Within PBE, Mn1 Sb1 Zr1 (space group F-43m, No. 216) is found to have a density of 7.23 g/cm³, an energy above competing phases of 273 meV/atom, a cohesive energy of 4.48 eV/atom and a states at Fermi level of 1.39 per eV per atom. Within r2SCAN+U, Mn2 Ni1 O6 Te1 (space group P21/c, No. 14) is found to have a density of 6.03 g/cm³ and an energy above competing phases of 26 meV/atom. As1 B2 Ir5 Mg2 (space group P4/mbm, No. 127) was studied in r2SCAN, where its net moment equals 0.00 μB per atom. Within PBE, Co1 In2 Rh1 (space group P4/mmm, No. 123) is found to have a largest atomic moment of 0.85 μB, a magnetisation of 0.00 T, a size of the spin polarisation at Fermi level of 0.0 % and a lead of parallel spins over the best other order of -5 meV per magnetic atom. LiMgSbO4 (space group Imma) was studied in a learned potential, which relaxed it where DFT didn't, where its volume, as a learned potential alone relaxes it equals 11.15 Å³ per atom, its formation energy, as a learned potential alone relaxes it equals -2.279 eV per atom and its energy above rivals, as a learned potential alone relaxes it equals 21 meV per atom. Within r2SCAN, Ba1 Pb2 Pd2 (space group I4/mmm, No. 139) is found to have a volume of 27.2 Å³ per atom. Within LDA against the same mixture, Rb2 Se4 W1 (space group Pnma, No. 62) (compare: mixture) is found to have an energy in LDA above the mixture of its competing phases of 8 meV per atom. Co2 Cu1 O6 Sc1 (space group R3, No. 146) was studied in r2SCAN+rVV10, where its computed least direct gap equals 0.50 eV. Within r2SCAN+U, Cr1 O3 Tl1 (space group P6322, No. 182) is found to have a net moment of 0.00 μB per atom. Within r2SCAN, O9 Rb2 Si3 Th1 (space group P63/m, No. 176) is found to have an energy of formation of -3.12 eV per atom. B3AsO6 (space group P31m) was studied in r2SCAN+rVV10, where its bulk modulus equals 65 GPa. Cs2 Hg1 Te2 (space group Ibam, No. 72) was studied in PBE, where its density equals 4.98 g/cm³ and its cohesive energy equals 2.09 eV/atom. Within PBE, Mn1 Na1 O2 (space group I41/a, No. 88) is found to have a net moment of 0.00 μB per atom. Within HSE06, calcium ferrite-type SrSm2O4 is found to have a density of 6.91 g/cm³ and an energy above competing phases of 26 meV/atom. Al2 Ir1 Si1 Th1 (space group I4mm, No. 107) was studied in r2SCAN, where its bulk modulus equals 125 GPa. Be1 C2 Na2 O6 (space group C2, No. 5) was studied in PBE0, where its volume equals 12.8 Å³ per atom.